{"compound": "Ga2S3 (monolayer, structure type α-In2Se3)", "system": "at -1% biaxial strain, in a form that is polar, but stacked as AbBaC, on the polar form's lattice", "method": "DFT-r2SCAN", "remark": "not checked against measurements", "energy relative to the polar form [meV per 5-atom cell]": 6.19}
{"compound": "In2Se3 monolayer (α-In2Se3 type)", "system": "in a form with sixfold metals and the middle anion moved towards a lower metal, on the polar form's lattice", "method": "r2SCAN+rVV10", "remark": "not checked against measurements", "energy relative to the polar form [meV per 5-atom cell]": 11.65}
{"compound": "Ga2Se3 (monolayer, structure type α-In2Se3)", "system": "in a form with sixfold metals and the middle anion centred (AbCaB), on the polar form's lattice", "method": "HSE06 on r2SCAN+rVV10 geometries", "remark": "not checked against measurements", "energy relative to the polar form [meV per 5-atom cell]": 515.83}
{"compound": "In2S3 (monolayer, structure type α-In2Se3)", "system": "at -2% biaxial strain, in a form with sixfold metals and the middle anion centred (AbCaB), on the polar form's lattice", "method": "r2SCAN+rVV10", "remark": "not checked against measurements", "energy relative to the polar form [meV per 5-atom cell]": -63.01}